Computed values

1. ordered Zn₀.₂₅Cd₀.₇₅Te in Pm-3m: r2SCAN E_f -0.33 eV per atom
2. Al2Ti2O7 in C2/c: SevenNet-l3i5 (machine-learned potential) (remark: doubtful: it relaxed to a cell whose proportions differ from the given one's by over 8%) E_f -3.00 eV per atom
3. Mg2ScPd9 in R-3m: MACE-MPA-0 (machine-learned potential) E_f -0.37 eV per atom
4. Al₅Co₄Fe in P4/mmm: r2SCAN (remark: doubtful: it includes the strain energy of another functional's geometry) E_f -0.49 eV per atom
5. HfZrVS6 in P3m1: r²SCAN+rVV10 (remark: doubtful: it includes the strain energy of another functional's geometry) E_f -1.55 eV per atom
6. LaYAl2 in Amm2: PET-OMat-S (machine-learned potential) E_f -0.37 eV per atom
7. Ag₄Au₅Sb in P3m1: HSE06 (remark: doubtful: it includes the strain energy of another functional's geometry) E_f 0.11 eV per atom
8. AlB2N2P in Imm2: SevenNet-l3i5 (machine-learned potential) E_f -0.56 eV per atom
9. CuLu₃Se₇Sn in P6₃: MACE-MPA-0 (machine-learned potential) (remark: doubtful) E_f -1.20 eV per atom
10. Al₅As₃PSb in C222, C2 order with 40% unlike pairs: PBEsol+D3(BJ) E_f -0.30 eV per atom
11. silver gallium ditelluride in Amm2: r2SCAN E_f -0.25 eV per atom; vs measured: AgGaTe2 (I-42d): formation enthalpy -140.2 kJ/mol
12. IPdSr₂ in P2₁/m: r2SCAN (remark: doubtful: it includes the strain energy of another functional's geometry) E_f -1.12 eV per atom
13. GeS₄Sc₆Sn in C2/m: PBEsol E_f -1.56 eV per atom
14. PdCo2RhO6 in R3, R3 order with 50% unlike pairs: SOGGA11 (remark: doubtful: it includes the strain energy of another functional's geometry) E_f -0.40 eV per atom
15. CrFeSi₂ in Fm-3m: RPA@PBEsol (remark: doubtful: it includes the strain energy of another functional's geometry) E_f -0.08 eV per atom
16. CaIrO3-type gallium sesquioxide in Cmcm: TPSS (remark: doubtful: it includes the strain energy of another functional's geometry) E_f -1.68 eV per atom; vs measured: Ga2O3 (C2/m): formation enthalpy -1080 kJ/mol (298 K)
17. AgAl₂LiSe₈Sn₂ in Imm2: PBEsol E_f -0.61 eV per atom
18. K2BaTa2O7 in I4/mmm: SevenNet-0 (machine-learned potential) E_f -2.77 eV per atom
19. S₂Se₂SnTi in C2/m: r²SCAN+rVV10 E_f -0.91 eV per atom
20. ordered Sb₂S₀.₅Se₂.₅ in C2/m: PBEsol E_f -0.20 eV per atom
21. AgBaNaS₄Ti in I-4: SCAN+rVV10 E_f -1.53 eV per atom
22. ordered Al₀.₅Ga₀.₅ in Amm2: r2SCAN E_f 0.11 eV per atom
23. Sr2CdPBi in P4/mmm: TM E_f -0.62 eV per atom
24. AlNbO₇Sc₂ in C2/m, C2/m order with 100% unlike pairs: r2SCAN E_f -3.44 eV per atom